Computed values

With r²SCAN-D4//ωB97X-D3(BJ), we obtain for gaseous In(allyl) (name: (allyl)indium) (remark: not checked against measurements) a vertical electron detachment energy of the anion of 0.45 eV.